First-principles data

compound, space group, case, method, remark, result
bare TiN(100), -, "SiH2I2 adsorbed, 1.16 nm² cell", optB88-vdW//r²SCAN+rVV10, not checked against measurements, molecular adsorption energy (negative if bound) -2.39 eV
"aqueous conversion of [Al(HCO3)(OH)(H2O)4]⁺ (octahedral, singlet, ligand bound by 1 O, protonated at O) to [Al(HCO3)(OH)(H2O)3]⁺ (trigonal bipyramidal, singlet, ligand bound by 1 O, protonated at O)", -, "balanced by liquid water; ligand, in any protonation state: carbonate", LC-ωPBE-D3(BJ)/SMD//B3LYP-D4 with no outer waters, not checked against measurements, standard Gibbs energy change at 25 °C 14.4 kJ/mol
gas-phase abstraction Ir(MeCp)(chd) + H → Ir(cyclo[C(CH2)CHCHCHCH])(chd) + H2, -, "chd: 1,3-cyclohexadiene", ωB97M-V//ωB97X-D3(BJ), -, Eckart tunneling factor at the highest transition state (100 °C) 4.5; Eckart tunneling factor at the highest transition state (200 °C) 2.5; Eckart tunneling factor at the highest transition state (300 °C) 1.8; Eckart tunneling factor at the highest transition state (400 °C) 1.6
amorphous In-Ga-Zn oxide (In:Ga:Zn = 3:1:2), -, "In atom (with a share of the trapped electrons; neighbours O at 2.15, 2.15, 2.20 and 2.54 Å; nearest metal Ga at 2.84 Å; 1.81 Å from the defect) at an O vacancy (charge 0; the missing O was bonded to 2 In and 1 Ga; nearest metals Ga at 1.5 Å, In at 1.8 Å, In at 2.5 Å, Ga at 3.4 Å and Zn at 3.5 Å)", r²SCAN, "such values missed their lab check, which had only other elements; a learned potential made the glass", quadrupole coupling C_Q of ¹¹⁵In -273 MHz; field-gradient asymmetry η 0.69
"the aqueous conversion of [Ni(NH3)4(H2O)2]²⁺ (octahedral, triplet) to [Ni(NH3)4(H2O)]²⁺ (square pyramidal, triplet)", -, balanced by liquid water, r²SCAN-D4/SMD//B3LYP-D4 with no outer waters, not checked against measurements, standard Gibbs energy change at 25 °C 17.2 kJ/mol
dissociative electron attachment to gas-phase ScH2 yielding H⁻ and ScH, -, -, r²SCAN-D4//ωB97X-D3(BJ), not checked against measurements; a ground state's spin is unsure, thermochemical threshold energy at 0 K 2.10 eV
Mo(110) (clean surface), -, "Cl atom (bonded to 3 Mo of the surface; one of 2 alike) of reacted SiCl2 (split into Si (on Mo) and 2 × Cl (on Mo)), 0.89 nm⁻² coverage", r²SCAN ΔSCF on r²SCAN+rVV10 geometries, "its lab check passed, but had no case like this; other products may be lower", "core-level Cl 2p3/2 binding energy (from the Fermi level, calibrated to one measured line) 199.32 eV"
ZrSi2 (zirconium silicide), No. 63, "Pt-for-Si substitution (Pt(Si)), Si site, Wyckoff 4c, nearest neighbor Si, d_NN = 2.39 Å", r²SCAN, -, relaxation volume (216-site supercell) 6.6 Å³; distance from the defect atom to the nearest Si atom 2.33 Å; Bader charge of the Pt defect atom -2.03 e
Sc at the Σ11 (113)[1-10] symmetric tilt grain boundary in fcc Cu, -, one solute atom per 0.85 nm², RPBE, only its sign in r2SCAN was checked against measurements, Rice-Wang change in the work of separation per solute atom (negative if embrittling) (solute at its most stable site on either fracture surface) 0.10 eV
amorphous SiO2 with 4.1 OH per nm², -, "reaction OH* + phenol → OPh* + H2O, 1.45 nm² cell", HSE06-D3(BJ)//r²SCAN+rVV10, not checked against measurements; one patch of a glass that a learned potential made; the slab has a lower form, reaction energy (from the separated reactants to the adsorbed products) -0.76 eV; reaction energy (from the separated reactants to the separated products) -0.21 eV; desorption energy of the gaseous product 0.55 eV
ordinary Si–Si bond in the vicinity of the Si(001)/Si4O5N2 interface, -, "0.1 Å into the amorphous Si4O5N2 from interface 2, total charge 0, reaction: Si-Si + H2 → Si-H + H-Si", r²SCAN, "one path at one site in one model; more than one step, with one saddle converged; not checked against measurements", forward barrier 2.07 eV; reverse barrier 0.96 eV
heavily hydrogen-doped In2O3 (Ia-3) with 4.17% oxygen-site substitution (1.9×10²¹ cm⁻³), -, "neutral dopants in a periodic supercell, undoped r2SCAN lattice parameters, without SOC", LAK on r²SCAN geometries, the same calculation in HSE06 missed its lab check, optical effective mass of the electrons 0.556 m_e; unscreened plasma energy 2.18 eV
dissociation of adsorbed RhCl2 into adsorbed RhCl and Cl on Rh(211), -, -, optB88-vdW//rev-vdW-DF2, this method puts whole depositions too far uphill, reaction energy (each species adsorbed separately) -0.35 eV
Lu-substituted m-phase HfO2 (P21/c) with a Lu cation fraction of 18.8% and a compensating O-vacancy fraction of 4.69%, -, "no applied stress, one SQS realization with cell contents Hf26Lu6O61", r²SCAN+rVV10, -, monoclinic angle 98.9 degrees; volume per cation site 34.97 Å³
"amorphous mixed oxide of indium, gallium and zinc in the atomic proportions 2:1:1", -, "O atom (bonded to 2 In and 1 Ga at 2.02 to 2.06 Å), sample 7, generated by quenching, no defect introduced", r²SCAN, such values missed their lab check; a learned potential made the glass, quadrupole coupling C_Q of ¹⁷O 5.71 MHz; field-gradient asymmetry η 0.46
clean Ge(001)-(2×1) apart from the reaction site, -, "reaction CH3* + H* → CH4(g) (recombinative desorption) at the two atoms of one dimer (Ge-CH3 and Ge-H), periodic surface cell, 2.56 nm²", rev-vdW-DF2//r²SCAN+rVV10, not checked against measurements, "reaction energy (to the separated products) 0.51 eV; reaction energy (to the adsorbed products, before desorption) 0.52 eV; desorption energy of the gaseous product -0.01 eV"